Simulation summary

[r2SCAN] amorphous In-Ga-Zn-O (In:Ga:Zn = 4:2:3), O atom (bonded to 3 In and 1 Zn; 2.99 Å from the defect) at interstitial H (charge -1; as a hydroxyl; nearest metals Zn at 2.5 Å, In at 2.5 Å, In at 2.5 Å, In at 2.7 Å and Zn at 2.9 Å) (remark: not checked against measurements; a learned potential made the glass; it may ionize in a larger cell; metals trap two of the electrons, and in HSE06 such forms are almost never as stable as charge +1; without the cell's charged background, about 0.2 eV higher per unit of positive charge; with the core hole its sign may differ): O 1s XPS binding energy shift (initial-state approximation) referenced to the mean of all O sites in the defect-free film = 0.20 eV, initial-state oxygen 1s core-electron binding energy minus that of the same atom without the defect = 0.00 eV
[scalar-relativistic LDA] isolated system of one neutral sulfur atom and one neutral manganese atom, lowest electronic state found, classical scattering by the repulsive part of the potential, by centre-of-mass energy (remark: not checked against measurements): σMT(E = 100 eV) = 2.93 Å², σMT(E = 300 eV) = 1.79 Å², σMT(E = 1000 eV) = 0.892 Å², σMT(E = 3000 eV) = 0.411 Å²